DFT results

compound  space group  case  functional  remark  result
Ti8W7  P42/mnm  (110) surface  DFT-r2SCAN  -  surface energy 2.63 J/m²
C2/c ZnSiO3(100) on P42/mnm MgF2(101)  -  -  r²SCAN+rVV10  -  work of separation 0.888 J/m²; shortest distance across 1.99 Å; interface dipole -1.53 eV
cubic RbAu(100)/trigonal Te(10-10) heterojunction  -  -  r²SCAN+rVV10 with HSE06 band edges  -  valence offset (film less substrate) -0.145 eV; conduction offset (film less substrate) -0.376 eV
tetragonal Y2BiO2(001) on top of cubic BaO(100)  -  -  r²SCAN+rVV10  this method failed a lab check: work of separation  work of separation 1.30 J/m²
hexagonal Mg(0001) on top of cubic V3Sn(111), lattice match 4  -  -  r²SCAN+rVV10  -  work of separation 2.18 J/m²; shortest distance across 2.72 Å; contact potential -0.204 eV
TiSi2(001) (Fddd) on top of cubic RbAu(110)  -  -  r²SCAN+rVV10  this method failed a lab check: work of separation  work of separation 0.999 J/m²
Pu2C3-type Y2C3(110) on top of delafossite PtCoO2(0001), lattice match 2  -  -  r²SCAN+rVV10  -  work of separation 4.92 J/m²; shortest distance across 2.12 Å; contact potential -4.95 eV
cubic GaP(110) on top of rhombohedral Y6WO12(10-11), lattice match 2  -  -  r²SCAN+rVV10  -  work of separation 1.03 J/m²; shortest distance across 1.85 Å; interface dipole 1.15 eV